Simulation summary

[r²SCAN ΔSCF on r²SCAN+rVV10 geometries] clean m-ZrO₂(1̄11), surface Zr atom (bonded to 6 O, and to O of the adsorbate; 1.3 Å below the adsorbate-free surface's top heavy atom; one of 3 alike) beside intact adsorbed Si(OEt)4, coverage 0.75 per nm² (remark: its lab check passed, but had no case like this; its calibration, in a metal, may not carry over; less sure for a transition metal in a compound): core-level Zr 3d5/2 binding energy (from the vacuum level of the adsorbate-free surface, calibrated to one measured line) = 186.90 eV
[r²SCAN ΔSCF on r²SCAN+rVV10 geometries] hydroxylated m-HfO₂(1̄11) with 2.3 terminal OH, 2.3 bridging OH and 2.3 H₂O per nm², Zr atom (in C6H18N3Zr; bonded to 3 N, and to 2 O of the surface) of the adsorbed product of the step O-H* + Zr(NMe2)4 → O-Zr(NMe2)3* + HNMe2, coverage 0.76 per nm² (remark: its lab check passed, but had no case like this; its calibration, in a metal, may not carry over; the product may have lower forms; less sure for a transition metal in a compound): core-level Zr 3d5/2 binding energy (from the vacuum level of the adsorbate-free surface, calibrated to one measured line) = 185.92 eV